Simulation summary

At the DFT-r2SCAN level, cubic TiTaNbIr (No. 216) shows a formation energy of -0.52 eV/atom.

At the optB88-vdW level, orthorhombic TaNbVW<sub>9</sub> (No. 44) (remark: doubtful: it includes the strain energy of another functional's geometry) shows a formation energy of -0.08 eV/atom.

According to vdW-DF2, tetragonal RhPd<sub>8</sub> (110) (No. 139) (t<sub>film</sub> = 5.8 Å) (remark: doubtful) has a density of states within about 0.2 eV of the Fermi level of 2.196 states/eV per atom.

At the r2SCAN+SOC level, orthorhombic IrGe<sub>4</sub> (001) (No. 68) (t<sub>film</sub> = 5.7 Å) (remark: doubtful: it includes the strain energy of another functional's geometry) shows a surface energy of 0.93 J/m2.

At the DFT-PBEsol level, rhombohedral Ba<sub>2</sub>AgSi (No. 160) shows a density of states within about 0.2 eV of the Fermi level of 0.680 states/eV per atom, a mean Fermi velocity of 2.643 10⁵ m/s, a shear modulus (Hill average) of 7.63 GPa, a Young's modulus (Hill average) of 19.64 GPa, an elastic constant C11 of 49.70 GPa and an elastic constant C12 of 9.21 GPa.

According to optPBE-vdW, tetragonal Zr<sub>4</sub>IrGa (No. 124) has a density of states within about 0.4 eV of the Fermi level of 1.233 states/eV per atom.

At the r2SCAN+rVV10 level, a Mo dopant on a Ge site in L12 Ni<sub>3</sub>Ge (1/8 substitution) shows a density of states within about 0.4 eV of the Fermi level of 0.609 states/eV per atom.

According to PBEsol+DMFT, Ta3MoSi2 (Fmm2) has a calculated band gap of 0.00 eV.

At the DFT-PBEsol level, hexagonal BaSrO<sub>2</sub> (11-20) (No. 187) (t<sub>film</sub> = 3.6 Å) shows an ionization energy of 2.01 eV.

At the r2SCAN+rVV10 level, a Br dopant on a Te site (next to 3 Mo) in orthorhombic WMo<sub>3</sub>S<sub>2</sub>Te<sub>6</sub> (No. 44) (1/12 substitution) shows a calculated widest gap near the Fermi level of 0.414 eV and a calculated gap between filled and empty levels of 0.000 eV.

According to BLYP, rhombohedral In<sub>4</sub>AlN<sub>2</sub>As<sub>3</sub> (11-20) (No. 160) (t<sub>film</sub> = 5.9 Å) has a calculated band gap of 0.36 eV.

At the DFT-r2SCAN level, the (10-10) surface of LiIrF6 (R-3) (4.5 Å film) shows a net magnetic moment of 0.25 μB/atom.